At the DFT-PBEsol level, ordered In0.5Al0.5P0.75As0.25 [No. 160] (ε = +2% along [0001], all other strain components zero) (remark: without LO-TO splitting) shows a maximum zone-center phonon frequency (no LO-TO splitting) of 421 1/cm.

According to DFT-r2SCAN, LaYCu2In6 [No. 38] has a DOS near E_F (about ±0.2 eV) of 0.259 states/eV per atom.

According to DFT-PBEsol, MgSnBr6 [R-3] (+1.5% biaxial strain in the (0001) plane) (remark: without LO-TO splitting) has a maximum zone-center phonon frequency (no LO-TO splitting) of 224 1/cm.

At the PBEsol+DMFT level, YRuIr [Imma] (+3% biaxial strain in the (001) plane) shows a max. long-lived d moment (PM state) of 0.250 Bohr magnetons, a max. instantaneous d moment of 1.583 Bohr magnetons and a mass enhancement m*/m of 1.175.